First-principles data

r2SCAN meta-GGA gives the Zn-Ir-Co compound Zn$_{3}$Ir$_{3}$Co$_{2}$ (Pmmm) (1/1 superlattice) a density of states within about 0.4 eV of the Fermi energy of 0.763 states/eV per atom, a DOS spin polarization near E$_{F}$ of -44.86 % and a maximum local spin moment of 2.171 Bohr magnetons.
SCAN+rVV10 gives L12 trinickel silicide a density of states within about 0.4 eV of the Fermi energy of 0.587 states/eV per atom.